DFT results

formula, space group, system, functional, computed band gap [eV]
Ba2SiO4, P21/m, -, DD-RSH-CAM, 7.87
Co2Pt2Ni3, C2/m, "(100) surface, 12.0 Å film", BEEF-vdW, 0.00